Calculated properties

Task: estimate the r2SCAN+rVV10 result for KAsF₆ (R3̄).
Answer: density 3.59 g/cm³, energy above competing phases -254 meV/atom and cohesive energy 3.85 eV/atom

Task: estimate the DFT (r2SCAN) result for VNb₂N₅ (C2/m).
Answer: density 5.47 g/cm³, energy above competing phases 200 meV/atom, cohesive energy 6.04 eV/atom and states at Fermi level 0.02 per eV per atom

Task: estimate the r2SCAN+rVV10 result for MgCoB (P4/nmm).
Answer: density 4.55 g/cm³, cohesive energy 4.52 eV/atom and states at Fermi level 0.208 per eV per atom

Task: estimate the DFT (r2SCAN) result for Gd₂N₂H (Cm).
Answer: density 8.44 g/cm³, energy above competing phases 64 meV/atom and cohesive energy 5.37 eV/atom

Task: estimate the r2SCAN+rVV10 result for Suzuki-phase FeNa₆Cl₈.
Answer: density 2.36 g/cm³, energy above competing phases 4 meV/atom and cohesive energy 3.42 eV/atom

Q: What does DFT (r2SCAN) give for Ga₇Li₂ (R3m)?
A: The density is 4.91 g/cm³, the energy above competing phases is -27 meV/atom and the cohesive energy is 2.79 eV/atom.

Task: estimate the DFT (PBE) result for HfAs (P6₃/mmc).
Answer: density 10.31 g/cm³, energy above competing phases 40 meV/atom, cohesive energy 5.64 eV/atom and states at Fermi level 0.54 per eV per atom

Q: What does r2SCAN+rVV10 give for CsP2N3F2 (P31m)?
A: The density is 3.74 g/cm³, the energy above competing phases is -26 meV/atom and the cohesive energy is 4.58 eV/atom.

Q: What does DFT (PBE) give for CuLiRb₂Te₂ (P4̄m2)?
A: The density is 4.40 g/cm³, the energy above competing phases is 45 meV/atom and the cohesive energy is 2.70 eV/atom.

Q: What does r2SCAN+rVV10 give for YNaRb₂F₆ (I4/m)?
A: The density is 3.92 g/cm³ and the cohesive energy is 4.87 eV/atom.

Q: What does DFT (r2SCAN) give for LaPtP (P63/mmc)?
A: The density is 9.52 g/cm³, the cohesive energy is 5.89 eV/atom and the states at Fermi level is 0.28 per eV per atom.

Task: estimate the DFT (r2SCAN) result for NiMg₈Ce (Immm).
Answer: density 2.86 g/cm³, energy above competing phases 54 meV/atom, cohesive energy 2.27 eV/atom and states at Fermi level 0.58 per eV per atom

Task: estimate the r2SCAN+rVV10 result for CsSbBr6 (C2/c).
Answer: density 4.55 g/cm³, energy above competing phases -27 meV/atom and cohesive energy 2.50 eV/atom

Task: estimate the r2SCAN+rVV10 result for Li₆NBr₃ (Fm3̄m).
Answer: density 2.77 g/cm³, energy above competing phases 61 meV/atom and cohesive energy 3.07 eV/atom

Q: What does DFT (r2SCAN) give for CuCaP (P6₃/mmc)?
A: The density is 4.07 g/cm³, the energy above competing phases is -133 meV/atom and the cohesive energy is 4.12 eV/atom.

Task: estimate the DFT (PBE) result for Li2PbGeS4 (I-42m).
Answer: density 4.10 g/cm³, energy above competing phases -8 meV/atom and cohesive energy 3.59 eV/atom
Measurements on it find a density of 4.244 g/cm³ (tetragonal, 173 K, calculated from X-ray cell).